DFT results

cubic Zn4Pt4RhIr3Hf4 (P-43m, cubic) | PBEsol | V/N 15.5 Å3/atom
monoclinic Ti2ZnTe4 (C2/m, monoclinic) | r2SCAN | V/N 25.0 Å3/atom